compound, system, method, remark, result
sulfur-doped 4H-SiC (P6_3mc) containing 1.3×10²¹ cm⁻³ of substitutional S_Si (2.78% of that sublattice), "periodic array of neutral dopants, site beside 4 C (hexagonal), at the undoped r2SCAN lattice, site symmetry m, no spin-orbit coupling", HSE06 on r2SCAN geometries, not checked against measurements, calculated host bandgap before doping 3.137 eV
"InGaZnO₄:As (R3m, 11.1% substitution on the In site, [As] = 1.4×10²¹ cm⁻³)", "crystal with Ga and Zn in separate layers, periodic array of neutral dopants, at the undoped r2SCAN lattice, site symmetry m, no spin-orbit coupling", HSE06 on r2SCAN geometries, not checked against measurements, calculated host bandgap before doping 2.995 eV
selenium-doped 4H-SiC (P6_3mc) containing 1.3×10²¹ cm⁻³ of substitutional Se_Si (2.78% of that sublattice), "periodic array of neutral dopants, site beside 4 C (quasi-cubic), at the undoped r2SCAN lattice, site symmetry 3m, no spin-orbit coupling", DFT (r2SCAN), not checked against measurements, calculated host bandgap before doping 2.605 eV
InAlP₂ in the P-4m2 structure with 12.5% C occupancy of the In sublattice (1.4×10²¹ cm⁻³), "ordered alloy, periodic array of neutral dopants, at the undoped r2SCAN lattice, site symmetry m, no spin-orbit coupling", TASK on r2SCAN geometries, not checked against measurements; the band edge that is followed isn't the host's outermost in this method, calculated host bandgap before doping 2.575 eV
"InGaZnO₄:Ce (R3m, 11.1% substitution on the Zn site, [Ce] = 1.4×10²¹ cm⁻³)", "crystal with Ga and Zn in separate layers, periodic array of neutral dopants, at the undoped r2SCAN lattice, no spin-orbit coupling", HSE06 on r2SCAN geometries, not checked against measurements, calculated host bandgap before doping 2.995 eV
"SnO₂:Te (P42/mnm, 4.17% of the Sn sublattice, [Te] = 1.1×10²¹ cm⁻³)", "periodic array of neutral dopants, at the undoped r2SCAN lattice, no spin-orbit coupling", LAK on r2SCAN geometries, not checked against measurements, calculated host bandgap before doping 2.197 eV; energy separation of filled and empty bands in the doped crystal at the calculated k-points 1.252 eV
"Ge-doped GaP (F-43m, 7.7×10²⁰ cm⁻³, 3.12% of Ga sites substituted)", "periodic array of neutral dopants, at the undoped r2SCAN lattice, no spin-orbit coupling", DFT (r2SCAN), not checked against measurements, calculated host bandgap before doping 1.850 eV
crystalline germanium (Fd-3m) doped to 1.4×10²¹ cm⁻³ with substitutional zinc (3.12 atomic percent), "periodic array of neutral dopants, at the undoped r2SCAN lattice, no spin-orbit coupling, conduction band edge taken at L", TASK on r2SCAN geometries, not checked against measurements; the band edge that is followed isn't the host's outermost in this method, calculated host bandgap before doping 0.786 eV